Relaxed structures from a DFT study of the aqueous cleavage of the Ge-O bond of Ge(OGeH3)(OH)2-OGeH3 (a cluster model of GeO2) by HF with H3O⁺; 3 further explicit waters, its parts already together

They can include metastable forms and fragments. Learned potentials proposed many of the starting structures.

The reactants' complex (1 F, 3 Ge, 18 H and 8 O atoms, charge +1, singlet), relaxed in B3LYP-D4 in a continuum of water:
30
pbc="F F F"
O 2.326 1.551 1.2
Ge 1.579 -0.032 1.426
O 2.173 -0.792 2.909
O 1.89 -1.011 -0.024
Ge 1.875 -2.844 -0.247
O -0.171 0.194 1.622
Ge -1.509 -1.08 1.669
F 1.072 2.629 -0.952
O 1.058 0.411 -2.047
O -0.924 2.381 0.426
O -1.364 -0.382 -2.202
O -2.939 1.592 -1.049
H 1.962 2.017 0.407
H 3.109 -1.047 2.856
H 0.93 -3.062 -1.433
H 3.33 -3.216 -0.554
H 1.358 -3.442 1.066
H -1.245 -2.04 0.502
H -1.403 -1.758 3.039
H -2.774 -0.236 1.491
H -0.101 2.549 -0.204
H 1.451 -0.183 -1.326
H 1.067 1.367 -1.65
H 0.07 0.116 -2.13
H -0.68 1.546 0.951
H -1.719 2.136 -0.147
H -1.441 -1.159 -1.624
H -1.971 0.289 -1.81
H -3.676 1.264 -0.507
H -3.331 2.242 -1.656

The products' complex (1 F, 3 Ge, 18 H and 8 O atoms, charge +1, singlet), relaxed in B3LYP-D4 in a continuum of water:
30
pbc="F F F"
O 0.209 -3.499 -0.573
Ge -0.551 -1.913 -0.71
O -1.154 -1.217 0.789
O 0.52 -0.847 -1.584
Ge 2.088 -1.2 -2.5
O 0.751 0.052 2.155
Ge 2.483 -0.277 1.574
F -2.022 -2.097 -1.663
O -0.037 2.624 1.758
O -0.482 1.634 -2.121
O -1.795 2.449 -0.086
O -3.287 0.47 0.574
H -0.291 -4.115 -0.01
H -0.441 -0.741 1.311
H 1.7 -2.102 -3.678
H 2.534 0.203 -2.919
H 3.033 -1.879 -1.505
H 2.547 -1.773 1.247
H 3.405 0.13 2.729
H 2.599 0.619 0.342
H -0.132 0.726 -1.942
H 0.253 1.697 1.963
H -2.586 -0.213 0.716
H -0.39 2.979 2.59
H -1.286 2.124 -0.921
H 0.63 -0.202 3.085
H -2.435 1.695 0.191
H -1.102 2.545 0.672
H -1.033 1.547 -2.915
H -3.727 0.579 1.432

An intermediate (1 F, 3 Ge, 18 H and 8 O atoms, charge +1, singlet), relaxed in B3LYP-D4 in a continuum of water:
30
pbc="F F F"
O -0.713 -1.503 -0.931
Ge 0.285 -0.029 -1.212
O 0.28 0.868 -2.753
O 1.211 0.586 0.193
Ge 1.246 2.329 0.789
O -1.266 1.056 -0.717
Ge -2.257 2.266 -1.736
F 1.726 -1.091 -1.765
O 1.584 -1.323 1.848
O -0.941 -1.895 1.759
O -2.223 0.554 1.642
O 2.667 -2.834 0.093
H -0.238 -2.289 -1.248
H 0.983 0.548 -3.34
H 1.11 3.219 -0.451
H 0.09 2.495 1.78
H 2.622 2.426 1.46
H -2.738 1.48 -2.956
H -1.295 3.408 -2.059
H -3.376 2.652 -0.764
H 2.439 -2.265 -0.677
H -1.658 0.868 0.203
H 0.624 -1.645 1.945
H 1.492 -0.49 1.251
H -0.972 -1.9 0.768
H -1.317 -2.738 2.057
H -1.874 -0.344 1.844
H -3.188 0.456 1.622
H 3.636 -2.866 0.12
H 2.063 -1.999 1.235

An intermediate (1 F, 3 Ge, 18 H and 8 O atoms, charge +1, singlet), relaxed in B3LYP-D4 in a continuum of water:
30
pbc="F F F"
O -1.962 2.062 -0.452
Ge -0.654 0.857 -0.587
O 1.044 1.354 -0.973
O -0.304 1.22 1.327
Ge -1.055 2.447 2.51
O -0.936 -0.868 -0.242
Ge -2.067 -1.504 1.06
F -0.943 0.612 -2.405
O 1.49 -2.052 -0.003
O 1.598 -0.325 2.198
O 0.66 -1.069 -3.788
O 2.377 -0.638 -1.957
H -2.392 2.203 -1.311
H 1.483 1.728 -0.19
H -0.793 3.82 1.891
H -0.266 2.183 3.796
H -2.534 2.072 2.603
H -3.177 -0.461 1.243
H -1.226 -1.705 2.327
H -2.572 -2.827 0.471
H 1.968 0.222 -1.593
H 0.546 -1.771 -0.127
H 1.496 -3.022 0.009
H 1.658 -1.034 1.518
H 0.419 0.624 1.72
H 1.363 -0.78 3.021
H 0.885 -0.708 -4.66
H -0.018 -0.46 -3.414
H 2.143 -1.317 -1.229
H 1.77 -0.864 -2.763
